DFT results

Compound	Case	Theory	Combined contribution of all cobalt atoms to the net spin magnetisation [electrons]	Combined contribution of all oxygen atoms to the net spin magnetisation [electrons]	Combined contribution of all titanium atoms to the net spin magnetisation [electrons]
anatase (TiO₂)	Co on the Ti site (Co(Ti)), q = -1, S = 2, approx. Cs point group	HSE06	3.21	0.71	0.07